{"compound": "decomposition of SiHCl3* to SiHCl2* + Cl* over silicon-terminated tetragonal MoSi2(112) with preadsorbed bromine (6.5 atoms/nm²)", "system": "lateral cell area: 1.24 nm²", "method": "harmonic transition-state theory on rev-vdW-DF2", "remark": "this method missed its lab check on clean surfaces' barriers; the surface itself rearranges; the layer rearranges into a lower form than its reference; the layer has a lower arrangement that the search missed; the barrier may be too high, as the path starts above the reactants' lowest state; counts from the reactant's rearranged layer; the top may be too high, as its layer is in a higher form than the reactant's", "log10(kf/s⁻¹) at 200 °C": -11.4, "log10(kf/s⁻¹) at 300 °C": -7.4, "log10(kf/s⁻¹) at 400 °C": -4.6}
{"compound": "indium zinc oxide (amorphous, 1 In per 5 Zn)", "system": "In atom (bonded to 5 O; to 6 O without the defect; 2.29 Å from the defect) at an O vacancy (charge 0; the missing O was bonded to 2 In and 2 Zn; nearest metals Zn at 1.7 Å, In at 1.9 Å, In at 2.3 Å, Zn at 2.3 Å and Zn at 2.9 Å)", "method": "LAK on r2SCAN geometries", "remark": "such values missed their lab check, which had only other elements; a learned potential made the glass; it may ionize in a larger cell", "quadrupole coupling constant C_Q of ¹¹⁵In [MHz]": 143}
{"compound": "O vacancy near the interface of a SiO2 layer on the polar faces of Al0.25Ga0.75N", "system": "5.9 Å into the amorphous SiO2 from interface 1, the metal face, (0001), of Al0.25Ga0.75N against SiO2, total charge 0, reaction: among the atoms of Si-Si + H2, a step that breaks H-H and forms Si-H and Si-H", "method": "r2SCAN+rVV10", "remark": "one path at one site in one model; a more direct path may be much lower; may include a change elsewhere in the stack; not checked against measurements", "Ea,rev [eV]": 4.38}
{"compound": "bare Ni(111)", "system": "etch step CF4(g) → CF3 (on 1 Ni) + F (on 3 Ni) (CF4 breaking its C-F bond), 0.83 nm² cell", "method": "transition-state theory on rev-vdW-DF2//r2SCAN+rVV10", "remark": "not checked against measurements", "log10 of the pseudo-first-order rate constant in s⁻¹ per free site, from the gas at 1 Torr and 25 °C": -22.5, "log10 of the pseudo-first-order rate constant in s⁻¹ per free site, from the gas at 1 Torr and 250 °C": -11.1, "log10 of the pseudo-first-order rate constant in s⁻¹ per free site, from the gas at 1 Torr and 600 °C": -4.8, "log10 of the surface reaction rate constant in s⁻¹ at 25 °C, from the adsorbed state": -14.3}
{"compound": "α-cristobalite SiO2(101) with 4.9 single silanols per nm²", "system": "reaction O-SiH2(NEt2)* + O3 → O-SiH2(NEtCHMe-OOOH)* (oxidant's insertion; following O-H* + SiH2(NEt2)2 → O-SiH2(NEt2)* + HNEt2; the grafted Si is bonded to one O of the surface), 1.63 nm² cell", "method": "rev-vdW-DF2//r2SCAN+rVV10", "remark": "not checked against measurements; one determinant describes ozone poorly; other bonds change too", "transition-state energy relative to an intermediate [eV]": 0.17, "apparent activation energy (TS relative to the separated reactants) [eV]": -0.32, "Ea,rev [eV]": 1.58}
{"compound": "F⁻-induced Si–O bond scission in the SiO2 model cluster SiF3-OSi(OH)3 in water", "system": "1 additional explicit water molecule(s), etchant 1 mol/L, associative pathway", "method": "DLPNO-CCSD(T)/CBS//B3LYP-D4 plus ωB97M-V/SMD solvation", "remark": "this method missed its lab check; the change with temperature is unreliable; with so few waters the barrier may be far off", "common logarithm of the transition-state theory (TST) rate per bond per second in 1 molar etchant at 80 °C": 0.6}
{"compound": "bare (10-10) surface of AlN", "system": "ordered monolayer of the carboxylic acid C9H18O2 (R-COOH → RCOO* + H*, R = octyl, H* on a surface anion), 2.59 molecules per square nanometre, with 2 in the computational cell", "method": "r2SCAN+rVV10 on rev-vdW-DF2 geometries", "remark": "not checked against measurements", "per-molecule reaction energy ΔEr (from the uncoated surface and gaseous reactant, ΔEr < 0 favorable) [eV]": -5.35}
{"compound": "clean (110) surface of GaAs", "system": "surface As atom (bonded to 3 Ga, and to Zr of the adsorbate; 0.1 Å below the adsorbate-free surface's top heavy atom) beside intact adsorbed ZrCp(NMe2)3, adsorbate coverage of 0.74 per nm²", "method": "PBEsol ΔSCF on r2SCAN+rVV10 geometries", "remark": "its lab check passed, but had no case like this; its calibration, in a metal, may not carry over", "As 3d5/2 BE (vs. E_vac of the adsorbate-free surface, one-point calibration to experiment) [eV]": 45.43}